Computed values

When La₂Pt₄AuAl₃ (P4̄m2, tetragonal) is calculated with r²SCAN, the electric field gradient Vzz at La is 6.02 ×10²¹ V/m², the EFG asymmetry (La) is 0.99, the La quadrupolar coupling constant CQ (absolute value) is 30.0 MHz and the highest ν_NQR(La) is 5.75 MHz. When PdSiTe₃ (C2/m, monoclinic) is calculated with r2SCAN+rVV10, the electric field gradient Vzz at Si is -0.94 ×10²¹ V/m² and the EFG asymmetry (Si) is 0.28. When LaIn(AsO₄)₂ (I4̄, tetragonal) is calculated with r²SCAN, the electric field gradient Vzz at La is -2.80 ×10²¹ V/m², the EFG asymmetry (La) is 0.00, the La quadrupolar coupling constant CQ (absolute value) is 14.0 MHz, the highest ν_NQR(La) is 2.99 MHz, the electric field gradient Vzz at In is 3.63 ×10²¹ V/m² and the EFG asymmetry (In) is 0.00. We ran r²SCAN on Hf₆IrN (P1̄, triclinic) and found that its electric field gradient Vzz at N is 1.54 ×10²¹ V/m², its EFG asymmetry (N) is 1, its N quadrupolar coupling constant CQ (absolute value) is 0.759 MHz and its highest ν_NQR(N) is 0.759 MHz.